Q: What does MP2 (Psi4, basis: jun-cc-pV(Q+d)Z) give for the insertion of AlCl into H3Si-SiH3?
A: The singlet–triplet separation of the inserting reagent is 269.89 kJ/mol.

Q: What does CCSD(T) (PySCF, basis: cc-pV(T+d)Z) give for H3Si–SiH3 bond insertion by SiH(SiH3)?
A: The singlet–triplet separation of the inserting reagent is 57.68 kJ/mol.

Task: estimate the MP2 (PySCF) result for H3C–SiH3 bond insertion by SiHF.
Answer: singlet–triplet separation of the inserting reagent 146.61 kJ/mol

Task: estimate the CCSD(T) (Psi4, basis: cc-pV(T+d)Z) result for H3Si–SiH3 bond insertion by GaCl.
Answer: singlet–triplet separation of the inserting reagent 349.22 kJ/mol